Formula & System & Theory & Remark & Result \\
\hline
α-cristobalite SiO2(101) with 4.9 NH2 per nm² & reaction N-H* + SiMe3(NMe2) → N-SiMe3* + HNMe2 (SiMe3(NMe2) = (dimethylamino)trimethylsilane), 1.63 nm² cell & HSE06-D3(BJ)//r2SCAN+rVV10 & r2SCAN+rVV10 missed its lab check on barriers; the slab has a lower form; the surface is metastable, as it has a lower form & activation barrier relative to the adsorbed state 1.35 eV; apparent activation energy relative to the separated reactants 0.64 eV \\
Si(100)-(2×1), with one Cl on each dimer atom & etch step (*Si)2(*SiCl)SiCl + H2O(g) → (*Si)2(*SiCl)Si(OH) + HCl(g) (H2O replacing Cl), 1.18 nm² cell & HSE06-D3(BJ)//r2SCAN+rVV10 & r2SCAN+rVV10 missed its lab check on barriers & E$_{a}$ (from the adsorbed state) 0.84 eV; E$_{TS}$ (relative to separated reactants) 0.53 eV; activation energy of the reverse reaction starting from the adsorbed products 0.30 eV; effective barrier (largest energy rise from an earlier to a later state along the pathway, including desorption) 0.84 eV \\